| Compound | Space group | Case | Theory | Remark | Magnetic moment per atom [μ_B/atom] |
|---|---|---|---|---|---|
| VPd₅(100) slab | Cmmm | 7.7 Å slab | optPBE-vdW | - | 0.19 |
| Rb2K2BeAs2 | - | (11-20) film, about 8 Å thick (on the ordered crystal's own axes), with Fe for the outermost Be | DFT (r2SCAN) | - | 0.38 |
| Sr₂MnTeO₆(100) slab | I4/m | 11.2 Å slab | DFT-PBEsol | not the ground state | 0.40 |
| Cs₂VF₄ | I4/mmm | - | HSE03 | not the ground state | 0.43 |
| MnRhTe(110) slab | F4̄3m | 10.7 Å slab | WC | - | 1.34 |
| Co5NiGa6 | Cmmm | - | hybrid DFT (HSE06) | - | 0.43 |
| La₃Co₃Sb | P6₃/m | - | hybrid DFT (HSE06) | - | 0.47 |
| NbVO₄ | Cmcm | - | optB88-vdW | - | 0.33 |
| SrCrMn₂F₈(100) slab | Cmmm | 10.5 Å slab | r2SCAN+rVV10 | not the ground state | 1.17 |
| Mn6Fe6CoNi2 | Cm | - | optPBE-vdW | doubtful | 0.08 |
| Co3Ni2Ag | P-6m2 | (11-20) surface, 3.8 Å film | hybrid DFT (HSE06) | doubtful: the cells may be in different spin or electronic states, so their differences needn't come from the stated change | 1.29 |
| Cr₅Fe₃ | Cmmm | - | DFT (LDA) | - | 0.81 |
| V₂GeO₆ | C2/m | - | hybrid DFT (HSE06) | - | 0.22 |
| L21 TmAg₂In | - | - | DFT (r2SCAN) | - | 0.40 |
| Ru₂Co₃ | - | (001)-oriented film, ≈13-Å-thick layer, film plane {110} in the underlying cubic frame | vdW-DF-C09 | - | 0.69 |
| Heusler DyPd₂In | - | - | DFT-PBEsol | - | 1.21 |